First-principles data

With r²SCAN+rVV10, we obtain for Cs<sub>6</sub>Ga<sub>13</sub>Ge<sub>13</sub>As<sub>8</sub> (space group F-43m) a ρ of 5.56 g/cm^3, an E<sub>hull</sub> (compound itself excluded from the hull) of 20 meV/atom, a cohesive energy of the solid of 3.34 eV/atom and a Fermi-level density of states of 0.07 per eV per atom.

Calculations on Li2MgSiTe3Se (space group Pc) with r2SCAN meta-GGA yield a shear modulus of 12 GPa and a Young's modulus of elasticity of 32 GPa.